[r2SCAN] KFeNiAs2 (P4/nmm): theoretical VBM–CBM gap = 0.0 eV
[r2SCAN] K2BaCr2O8 (R-3m): theoretical VBM–CBM gap = 3.2 eV
[r²SCAN+rVV10] α-gold monoselenide: energy liberated on incorporation of O2 = 2.09 eV per molecule, first-step O2 uptake by mass = 11.6 %
[r2SCAN] BaOsIr5P2 (P4/mmm): magnetization M = 0.0 Bohr magnetons per atom